First-principles data

compound  symmetry  case  method  remark  result
gas-phase reaction CrO2I2 → CrO2I + I  -  -  a collision-limit estimate on PBE0-D3(BJ)  not checked against measurements  upper-limit estimate of log10(k∞ / s⁻¹) at T = 200 °C -1.4; upper-limit estimate of log10(k∞ / s⁻¹) at T = 300 °C 1.8; upper-limit estimate of log10(k∞ / s⁻¹) at T = 400 °C 4.0
alpha-quartz silica  P3221  B_Si-P_Si associate, charge -1, spin 1/2, about C1 symmetry, nucleus: O with 1 B at 1.49 Å and 1 P at 1.60 Å, 1.6 Å from the atom with the most spin  HSE  this charge is never the stable one  ¹⁷O principal hyperfine coupling constant (smallest in magnitude) -56.3 MHz; ¹⁷O A-tensor eigenvalue of intermediate magnitude -58.4 MHz; ¹⁷O principal hyperfine coupling constant (largest in magnitude) -162 MHz; core spin-polarisation contribution to A_iso(¹⁷O) 27.1 MHz
decomposition of chemisorbed or physisorbed CH3I to surface-bound CH3 and I on Al/Ir-terminated IrAl(110)  -  -  harmonic transition-state theory on r²SCAN+rVV10//rev-vdW-DF2  the same calculation in rev-vdW-DF2 missed its lab check on barriers  decadic logarithm of the forward rate coefficient in s⁻¹ at 200 °C 3.3; decadic logarithm of the forward rate coefficient in s⁻¹ at 300 °C 5.0; decadic logarithm of the forward rate coefficient in s⁻¹ at 400 °C 6.2; lg(k_rev/s⁻¹) at 300 °C, site-normalised, unit coverages -6.0; log10 γ at 300 °C, γ = reaction probability per gas-surface collision -1.3
clean Rh(111)  -  I atom (in ISi; bonded to Si) of reacted SiI4 (split into ISi (on Rh) and 3 × I (on Rh)), coverage 1.01 × 10¹⁴ cm⁻²  r²SCAN on r²SCAN+rVV10 geometries  other products may be lower  ground-state Bader charge of I -0.53 e
polar Pca2₁ phase of ZrO2 with 12.5 cat.% Ce  -  (111)-oriented film, ε = -2% (biaxial), one Zr28Ce4O64 special quasirandom structure, monodomain, x1 along the long cell axis, x3 along P referenced to fluorite  LDA  not checked against measurements  d33,f along the film normal -4.54 pm/V
NiSi  Pnma  H migration by the interstitial mechanism, at the highest saddle for diffusion in three dimensions, H next to 1 Ni and 3 Si  r²SCAN  -  ħω of H (softer of two modes perpendicular to the path, fixed host) 85 meV; higher H vibrational frequency ħω normal to the jump path in a rigid host lattice 212 meV
hcp Ru(0001) / 4 atomic planes of hcp Ti(0001) / fcc Rh(111) junction  -  written from the bottom layer up, lattice-matched with 16:13:16 surface cells, strains up to 1.2%, close-packed rows misoriented by 14° at the lower interface and 14° at the upper  r²SCAN  an idealized interface  out-of-plane separation Δz between adjacent Ti and lower Ru layers 2.16 angstrom; shortest distance from atoms of the lower Ru slab to atoms of the Ti layer 2.33 angstrom
Ru(0001): cyclo[CH2CH2CH2CH2CH2CH2]* → cyclo[CH2CH2CH2CH2CH2CH]* + H*  -  -  rev-vdW-DF2  not checked against measurements  reaction energy E_rxn, non-interacting separate adsorbates -0.12 eV
the (30-32) twin boundary in WC-type MoP  -  -  r²SCAN + Landauer transport  this method missed its lab check on pure metals' clean boundaries  RA 2.69 fΩ m²; mean electron reflectivity 63.8 %; area-normalised Landauer conductance, G/A 0.2368 ×10¹⁵ S/m²
hydroxylated α-Al2O3(0001), with 15.3 bridging OH per nm²  -  Hf atom (in ClHf; bonded to Cl, and to 3 O of the surface) of the adsorbed product of the step O-H* + (O)2HfCl2* → (O)3HfCl* + HCl (earlier: HfCl4 binds at O-H and loses Cl as HCl, then the grafted group loses Cl as HCl to another O-H), coverage 0.73 per nm²  r²SCAN+rVV10  the product may have lower forms  d(Hf–Cl) 2.39 angstrom; minimum Hf–O bond distance to the substrate 1.90 angstrom; longest Hf–O(surf) bond length 1.92 angstrom; vertical position with respect to the top non-H surface atom prior to adsorption 0.9 angstrom
electron-induced heterolytic cleavage GeF(OH) → Ge(OH)⁺ + F⁻ in the gas phase  -  -  CCSD(T)//ωB97X-D3(BJ)  not checked against measurements  0 K thermochemical threshold energy 9.21 eV
Cl-covered Si(001)-2×1  -  neutral Sn atom on Si's site, 2.36 nm² cell  r²SCAN+rVV10  -  average Sn-host bond distance d_avg (surface atomic layer) 2.59 angstrom; d_mean of the Sn–host bonds, Sn in the 2nd atomic layer 2.56 angstrom; mean length of the Sn atom's bonds to the host (in the third atomic layer (between the dimer rows)) 2.55 Å; mean length of the Sn atom's bonds to the host (in the third atomic layer (under a dimer row)) 2.54 Å; mean length of the Sn atom's bonds to the host (in the fourth atomic layer (between the dimer rows)) 2.55 Å; mean length of the Sn atom's bonds to the host (in the fourth atomic layer (under a dimer row)) 2.52 Å